First-principles data

When an atomically thin sheet of In$_3$Ga$_3$Se$_4$Te$_2$ (space group Cm) (1 layer) is calculated with revPBE+D3(BJ), the orientationally averaged effective hole mass (harmonic average) is 0.278 m₀. We ran r2SCAN on an atomically thin sheet of carbon (C) (under +2% of biaxial strain in its plane) (remark: doubtful) and found that its workfunction is 4.5 eV. When TaNbMn$_4$ (space group F$\bar{4}$3m) is calculated with optB88-vdW, the DOS within ~0.4 eV of E$_F$ is 1.437 states/eV per atom, the spin polarization P close to the Fermi level is 2.33 % and the max. atomic spin moment m$_s$ is 0.346 μB. We ran PET-OMAD-S (machine-learned potential) on a neutral Si self-interstitial in Y$_2$Sc$_2$Si$_3$ (space group P$\bar{6}$m2) (28-atom cell, from the pure elements) and found that its E$_{form}$ is -1.6 eV.